Task: estimate the HSE06 result for interstitial Fe in beta-Si3N4 (space group P63/m) (charge 0, spin 1, about S6 symmetry, nucleus: N with 3 Si at 1.74 to 1.75 Å, 2.48 Å from the atom with the most spin, mean of 6 alike).
Answer: isotropic ¹⁴N hyperfine coupling a 1.98 MHz, axial ¹⁴N hyperfine coupling b (A∥ = a + 2b) 0.71 MHz, quadrupole coupling eQVzz/h of ¹⁴N -1.74 MHz, field-gradient asymmetry η 0.17, net spin on the atom (in its Voronoi cell) 0.002 electrons and net s spin on the atom (in its PAW sphere) 0.001 electrons